Simulation summary

Ba3SrTaNbO9 (space group P3m1)
functional: MACE-MPA-0+D3(BJ) (machine-learned potential)
highest Gamma-point phonon wavenumber of the calculated cell: 814.3 cm-1
excess enthalpy over a mechanical mixture of P-3m1 Ba3SrNb2O9 and P-3m1 Ba3SrTa2O9: -1.130 meV atom⁻¹

GaTe (space group I4/mcm)
functional: DFT (PBE)
highest Gamma-point phonon wavenumber of the calculated cell: 218.8 cm-1

In4Sb3As (space group P-43m)
functional: PBE+D3(BJ)
highest Gamma-point phonon wavenumber of the calculated cell: 192.1 cm-1
excess enthalpy over a mechanical mixture of F-43m InSb and F-43m InAs: 14.72 meV atom⁻¹

TaPb2SiGe4 (space group P-42m)
functional: DFT (PBE)
highest Gamma-point phonon wavenumber of the calculated cell: 335.1 cm-1
modulus of rigidity (Hill average): 13.50 GPa
Hill-averaged Young's modulus: 37.18 GPa

AlGa5As6 (space group P31m)
functional: PET-OMAD-S (machine-learned potential)
highest Gamma-point phonon wavenumber of the calculated cell: 338.1 cm-1
excess enthalpy over a mechanical mixture of P63mc GaAs and P63mc AlAs: 2.223 meV atom⁻¹

wurtzite SnC
functional: DFT (r2SCAN)
highest Gamma-point phonon wavenumber of the calculated cell: 647.5 cm-1

Li4SO (space group P4/mmm)
functional: DFT (PBE)
highest Gamma-point phonon wavenumber of the calculated cell: 643.7 cm-1

Zn2BiSbN4 (space group I-4m2)
functional: MACE-MPA-0 (machine-learned potential)
remark: doubtful: it relaxed to a cell whose proportions differ from the given one's by over 8%
highest Gamma-point phonon wavenumber of the calculated cell: 430.5 cm-1

ordered Hf0.25Zr0.25Ti0.5O2 (space group Pm)
functional: DFT (PBEsol)
highest Gamma-point phonon wavenumber of the calculated cell: 972.9 cm-1
excess enthalpy over a mechanical mixture of Pmc21 ZrTiO4 and Pmc21 HfTiO4: 0.157 meV atom⁻¹

ordered AlSb0.5P0.5 (space group Cm)
functional: DFT (PBE)
highest Gamma-point phonon wavenumber of the calculated cell: 410.0 cm-1
excess enthalpy over a mechanical mixture of F-43m AlP and F-43m AlSb: 47.05 meV atom⁻¹

In3Ga2N2As3 (space group Cm)
functional: DFT (PBE)
highest Gamma-point phonon wavenumber of the calculated cell: 545.8 cm-1

3C-AlN
functional: DFT (PBE)
highest Gamma-point phonon wavenumber of the calculated cell: 697.9 cm-1

zinc-blende GaP
functional: DFT (PBE)
highest Gamma-point phonon wavenumber of the calculated cell: 348.4 cm-1

NaAg2CuI4 (space group P-42m)
functional: DFT (r2SCAN)
highest Gamma-point phonon wavenumber of the calculated cell: 172.6 cm-1

In3Al2GaSe6, atomically thin sheet
functional: SevenNet-0 (machine-learned potential)
highest Gamma-point phonon wavenumber of the calculated cell: 343.0 cm-1

Ca3AsPO8 (space group R3m)
functional: SevenNet-l3i5 (machine-learned potential)
highest Gamma-point phonon wavenumber of the calculated cell: 1002 cm-1